Computed values

r2SCAN on HSE06 geometries gives Sb_N in aluminum nitride AlN (charge +2, spin 1, about Cs symmetry, nucleus: Al with 4 N at 1.87 to 2.04 Å, 1 Sb at 2.56 Å and 3 Al at 2.57 to 2.58 Å, 2.56 Å from the atom with the most spin) an e²qQ/h of ²⁷Al of 10.4 MHz and a Voronoi atomic spin population ρ of 0.056 electrons.

DD-PBE0 on HSE06 geometries predicts that a F_O-Hᵢ pair in theta-Al₂O₃ (C2/m) (charge -1, spin 1/2, on the O site with 3 Al at a mean 1.83 Å, about C1 symmetry, nucleus: Al with 4 O at 1.78 to 1.83 Å, 2.61 Å from the atom with the most spin) (remark: this charge is never the stable one) has an e²qQ/h of ²⁷Al of 3.95 MHz and a Voronoi atomic spin population ρ of 0.184 electrons.